Calculated properties

r2SCAN-D4/SMD//B3LYP-D4 run on P-O cleavage in PO(OH)2-OSi(OH)3 (cluster model of PSG, etchant: HF2⁻, solvent: water), 3 additional explicit water molecules, 1 M etchant, associative mechanism (remark: this method missed its lab check) finished: Gibbs energy of the reactant complex relative to the separated reactants (25 °C) = -41.7 kJ/mol, Gibbs energy of the first transition state relative to the separated reactants (P-F forms and H transfer, 25 °C) = 68.3 kJ/mol, Gibbs energy of the intermediate relative to the separated reactants (adduct, 25 °C) = 50.0 kJ/mol, Gibbs energy of the second transition state relative to the separated reactants (P-O breaks and 3 H transfers, 25 °C) = 64.2 kJ/mol, Gibbs energy of the product complex relative to the separated reactants (25 °C) = -38.0 kJ/mol
RPBE//rev-vdW-DF2 run on SiI3CH3* dissociation into CH3* and SiI3* on Cu(111) (remark: not checked against measurements) finished: reaction energy (each species adsorbed separately) = 0.22 eV
RPBE-D3//r2SCAN+rVV10 run on CF2 adsorption on chlorinated monoclinic HfO2(-111) bearing 2.3 μ1-Cl and 6.9 μ2-Cl per nm², molecularly adsorbed at 0.76 per nm² (remark: not checked against measurements; at best metastable, as a reacted form is lower in r2SCAN+rVV10) finished: adsorption energy (negative if bound) = -0.04 eV
ωB97M-V//ωB97X-D3(BJ) run on gas-phase dissociation AlH2Et⁺ → AlHEt⁺ + H (remark: not checked against measurements) finished: dissociation energy at 0 K = 1.15 eV
r2SCAN on HSE06 geometries run on monoclinic ZrO2 (P21/c), Ti on Zr's site, charge +2, spin 1, about C1 symmetry, nucleus: Ti with 7 O at 1.89 to 2.17 Å, part of the defect, 2.11 Å from the atom with the most spin (remark: a lower, rearranged state exists) finished: net spin on the atom (in its Voronoi cell) = -0.057 electrons
r2SCAN with HSE06 band edges run on zinc blende GeSi (No. 216), Pt-on-Ge substitution (remark: spin-orbit coupling matters here, and is left out; less sure for a partly filled d or f shell; a charge may not be stable) finished: transition level above valence band (-1/-2) = 1.08 eV, transition level below conduction band (-1/-2) = 0.02 eV
r2SCAN+rVV10 run on bare α-Al2O3(0001), surface O atom (bonded to 3 Al, and to Ti of the adsorbate; level with the adsorbate-free surface's top heavy atom; one of 3 alike) beside reacted TiI4 (split into I3Ti (on Al and O) and I (on Al)), coverage 0.73 per nm² (remark: other products may be lower) finished: shortest bond length O-Al = 1.84 Å, longest bond length O-Al = 2.18 Å, bond length O-Ti (to the adsorbate) = 1.91 Å
r2SCAN with HSE06 band edges run on c-BN, W interstitial, under the most favourable growth conditions for the dopant, Δμ_W = 0 eV relative to the elemental phase (remark: a lower state may be missing; not converged with the cell's size; an unsure finite-size correction; not checked against measurements) finished: formation energy with Fermi level at valence band top (charge +2) = 14.86 eV